Computed values

Q: What does PBE+D3(BJ) give for Cl substituting for S (ClS) (site 1 of 3) in Sn2S3Se (P3m1, no. 156) (site fraction 1/12)?
A: The lattice constant a is 3.732 Å, the lattice constant c is 11.71 Å, the mean distance from the doped site to its 3 nearest neighbours is 2.771 Å and the change in volume per atom is 1.111 %.

Q: What does HSE06 hybrid DFT give for HfTaTi2O8 (Cmm2, no. 35)?
A: The magnetic moment is 0.08 μB/atom.

Q: What does optB88-vdW give for rock-salt TaC (Fm-3m, no. 225)?
A: The density of states within about 0.2 eV of the Fermi level is 0.318 states/eV per atom and the mean Fermi velocity is 9.495 10⁵ m/s.

Task: estimate the PBE+D3(BJ) result for a (1 1 1)-oriented surface of Li2O (Fm-3m, no. 225) (13.2 Å thick film).
Answer: ionization potential 3.88 eV

Q: What does rev-vdW-DF2 give for Se substituting for As (SeAs) in Al2PAs (P-4m2, no. 115) (site fraction 1/8)?
A: The substitution energy is 0.40 eV.

Q: What does GGA-PBEsol give for a (0 1 0)-oriented surface of Ge2SeTe (Cm, no. 8) (4.0 Å thick film)?
A: The surface energy is 0.28 J/m2.

Q: What does GGA-PBEsol give for a (0 1 0)-oriented surface of Ti4CN3 (C2/m, no. 12) (6.0 Å thick film)?
A: The work function is 3.63 eV.

Experimentally, Al0.5In0.5N (alloy, wurtzite, P63mc) has an optical gap of 2.56 eV (film, sputtered on sapphire, degenerate n-type 10^20-10^21 cm-3, Burstein-Moss shifted).
Task: estimate the GGA-PBEsol result for InAlN2 (Cm).
Answer: calculated widest gap near the Fermi level 1.189 eV and calculated gap between filled and empty levels 1.189 eV

Q: What does GGA-PBEsol give for a (11-20)-oriented surface of Mn2SSe (P3m1, no. 156) (6.0 Å thick film) (remark: not the ground state)?
A: The largest spin moment on one atom is 3.887 μB.

Task: estimate the GGA-PBE result for the (100) surface of GaAlN2 (Pmn21) (7.9 Å film).
Answer: calculated band gap 2.11 eV

Task: estimate the PBE+D3(BJ) result for a slab model of the (110) surface of GaSb (≈11 Å thick, Sb → As substitution at the outermost Sb sites).
Answer: ionization potential 4.63 eV

Q: What does vdW-DF-cx give for Au substituting for Pd (AuPd) in SrPd2Ge2 (I4/mmm, no. 139) (site fraction 1/10)?
A: The density of states within about 0.4 eV of the Fermi level is 0.516 states/eV per atom.

Q: What does GGA-PBEsol give for B2 AgY?
A: The density of states within about 0.2 eV of the Fermi level is 0.650 states/eV per atom and the mean Fermi velocity is 5.443 10⁵ m/s.

Task: estimate the GGA-PBEsol result for CoAg (R-3m).
Answer: density of states within about 0.4 eV of the Fermi level 1.126 states/eV per atom, spin polarisation near the Fermi level -73.22 % and largest spin moment on one atom 1.772 μB

Task: estimate the TPSS result for Al6SiGe (P-6m2, no. 187).
Answer: calculated band gap 0.00 eV

Task: estimate the r2SCAN meta-GGA result for SnSi3Ge4 (P-43m, no. 215).
Answer: calculated band gap 0.49 eV

Task: estimate the HSE06@PBE result for Ag2P2Te3S3 (Cm).
Answer: calculated band gap 1.47 eV

Q: What does HSE06@PBE give for a 2D sheet of W2SSe3 (P2_1/m, no. 11) (2 ML)?
A: The calculated smallest direct gap is 1.862 eV.

Task: estimate the rev-vdW-DF2 result for a (0 0 1)-oriented surface of Ni2GeSi (P2_1/m, no. 11) (5.7 Å thick film).
Answer: work function 4.56 eV

Task: estimate the HSE06 hybrid DFT result for Au substituting for Zn (AuZn) in Mg2ZnO3 (P2/m, no. 10) (site fraction 1/8).
Answer: calculated gap between filled and empty levels 1.644 eV, net spin moment of the cell 1 μB and largest spin moment on one atom 0.490 μB

Q: What does PBE+D3(BJ) give for a (0 1 0)-oriented surface of GeSiN2O (Cc, no. 9) (5.6 Å thick film) (remark: doubtful: it includes the strain energy of another functional's geometry)?
A: The surface energy is 1.95 J/m2.

Task: estimate the MACE-MPA-0 (machine-learned potential) result for Al substituting for Ge (AlGe) in GeSi11 (P3m1, no. 156) (site fraction 1/4).
Answer: substitution energy 0.51 eV

Task: estimate the r2SCAN meta-GGA result for HfGeSi2O8 (P2_1, no. 4).
Answer: electron effective mass 0.62 m_e

Task: estimate the GGA-PBE result for a neutral W-on-Te antisite (WTe) in a sheet of WTe2 (supercell of 36 atoms).
Answer: work function 3.88 eV

Task: estimate the r2SCAN meta-GGA result for a (10-11)-oriented surface of SnSb2S2Te2 (R-3m, no. 166) (10.6 Å thick film).
Answer: electron affinity 4.38 eV

Q: What does DFT-LDA give for a slab model of the (10-10) surface of Ag3In (thickness ≈ 8 Å) (remark: doubtful)?
A: The density of states within about 0.2 eV of the Fermi level is 0.332 states/eV per atom.

Task: estimate the DFT-LDA result for the (100) surface of Sr2TiSnO6 (I4/m) (8.3 Å film).
Answer: mean distance to the nearest neighbour 2.024 Å, distance between the film's outermost nuclei 7.705 Å and shortest distance between two atoms 1.751 Å

Task: estimate the GGA-PBEsol result for FeAlO3 (R32, no. 155).
Answer: largest spin moment on one atom 3.381 μB

Task: estimate the GGA-PBE result for the neutral N self-interstitial (N_i) in Sc2In2AlN5 (R3m, no. 160) (supercell of 40 atoms) (remark: doubtful).
Answer: net spin moment of the cell 0.374 μB and largest spin moment on one atom 0.117 μB

Task: estimate the PET-OMat-S (machine-learned potential) result for PbGeSSe (Pmn21).
Answer: volume 26.1 Å³/atom

Task: estimate the GGA-PBE result for CsRbSn4Cl5Br5 (P1, no. 1).
Answer: electron effective mass 0.62 m_e

Task: estimate the GGA-PBEsol result for a 2D sheet of AgBiCl4.
Answer: calculated band gap 1.63 eV